DFT results

We ran r2SCAN on ZrTaCu2Ge4 (P4mm) and found that its mean Bader charge (Zr) is 1.50 e, its mean Bader charge (Ta) is 1.17 e, its mean Bader charge (Cu) is -0.12 e and its mean Bader charge (Ge) is -0.61 e.

When LaZnAs2 (P4/nmm) is calculated with r2SCAN, the mean Bader charge (La) is 1.54 e, the mean Bader charge (Zn) is 0.42 e and the mean Bader charge (As) is -0.98 e.

We ran r2SCAN+rVV10 on C12H14Cl4N2O2U (P-1) and found that its mean Bader charge (N) is -1.35 e, its mean Bader charge (H) is 0.17 e, its mean Bader charge (U) is 2.88 e, its mean Bader charge (C) is 0.17 e, its mean Bader charge (O) is -0.93 e and its mean Bader charge (Cl) is -0.68 e.

When LiAg2PuO4 (P2/m) is calculated with r2SCAN+U, the mean Bader charge (Li) is 0.91 e, the mean Bader charge (Ag) is 0.53 e, the mean Bader charge (Pu) is 2.54 e and the mean Bader charge (O) is -1.13 e.

We ran r2SCAN on MgPd8Te2 (C2/m) and found that its mean Bader charge (Mg) is 1.61 e, its mean Bader charge (Pd) is -0.28 e and its mean Bader charge (Te) is 0.31 e.

When CeCr4S8 (R-3m) is calculated with r2SCAN, the mean Bader charge (Ce) is 1.98 e, the mean Bader charge (Cr) is 1.41 e and the mean Bader charge (S) is -0.95 e.

We ran r2SCAN+U+rVV10 on K2CoCl4 (P21/c) and found that its mean Bader charge (K) is 0.87 e, its mean Bader charge (Co) is 1.22 e and its mean Bader charge (Cl) is -0.74 e.

We ran r2SCAN on Y2Pt4InGa3 (P-4m2) and found that its mean Bader charge (Y) is 1.86 e, its mean Bader charge (Pt) is -1.33 e, its mean Bader charge (In) is 0.49 e and its mean Bader charge (Ga) is 0.37 e.

We ran r2SCAN on Ca3CuAg2 (Pnma) and found that its mean Bader charge (Ca) is 1.33 e, its mean Bader charge (Cu) is -0.87 e and its mean Bader charge (Ag) is -1.56 e.

We ran r2SCAN on Ca3Fe2Ni4 (C2/m) and found that its mean Bader charge (Ca) is 1.31 e, its mean Bader charge (Fe) is -0.20 e and its mean Bader charge (Ni) is -0.88 e.

When YMgNiPd (F-43m) is calculated with r2SCAN, the mean Bader charge (Y) is 1.62 e, the mean Bader charge (Mg) is 1.52 e, the mean Bader charge (Ni) is -1.34 e and the mean Bader charge (Pd) is -1.80 e.

When Sc2ZrZn2 (P4/mbm) is calculated with r2SCAN, the mean Bader charge (Sc) is 1.41 e, the mean Bader charge (Zr) is 0.34 e and the mean Bader charge (Zn) is -1.58 e.

We ran r2SCAN on Li2SO4·H2O (P21) and found that its mean Bader charge (Li) is 0.91 e, its mean Bader charge (H) is 0.63 e, its mean Bader charge (S) is 4.10 e and its mean Bader charge (O) is -1.44 e.

When Zr3Fe2Co (Cmmm) is calculated with r2SCAN, the mean Bader charge (Zr) is 1.28 e, the mean Bader charge (Fe) is -1.26 e and the mean Bader charge (Co) is -1.30 e.

When CdPuCl6 (C2/m) is calculated with r2SCAN+rVV10, the mean Bader charge (Cd) is 1.24 e, the mean Bader charge (Pu) is 2.27 e and the mean Bader charge (Cl) is -0.59 e.

When Pd7Au3In (P1) is calculated with r2SCAN, the mean Bader charge (Pd) is -0.06 e, the mean Bader charge (Au) is -0.16 e and the mean Bader charge (In) is 0.91 e.